We ran HSE06 on Ge on Al's site next to Zn on Al's site in wurtzite AlN in P63mc (charge -1, spin 1/2, about C1 symmetry, nucleus: Al with 4 N at 1.89 to 1.90 Å, 5.21 Å from the atom with the most spin) (remark: this charge is never the stable one; the isotropic part lacks core polarization) and found that its ²⁷Al Fermi contact coupling A_iso is 13.3 MHz and its axial part b of the aluminum-27 hyperfine interaction (A∥ = A_iso + 2b) is 0.48 MHz.

When an osmium dopant on an aluminum site in α-alumina (charge -2, spin 1/2, about C1 symmetry, nucleus: Al with 6 O at 1.79 to 2.15 Å, 2.59 Å from the atom with the most spin) is calculated with r2SCAN on HSE06 geometries (remark: this charge is never the stable one; the isotropic part lacks core polarization), the ²⁷Al Fermi contact coupling A_iso is 34.7 MHz and the axial part b of the aluminum-27 hyperfine interaction (A∥ = A_iso + 2b) is 2.92 MHz.